DFT results

In4SnTe7 [Pmn21] was studied in G₀W₀@r²SCAN (with r²SCAN's spin-orbit coupling added), where its theoretical G0W0+SOC direct band gap equals 1.74 eV and its theoretical energy difference between the lowest direct and fundamental quasiparticle gaps (G₀W₀ including spin–orbit coupling) equals 0.05 eV.
AlB2-type TiB2 was studied in DFT-r2SCAN, where its electron-phonon resistivity at room temperature along the direction of highest conductivity equals 6.21 uOhm cm.
CdSiP2 chalcopyrite was studied in HSE06+D3, where its net magnetic moment μ equals 0.0 μB per atom.
Within DFT-r2SCAN, CeRu4As12 [Im-3, No. 204] is found to have an incompressibility of 137 GPa.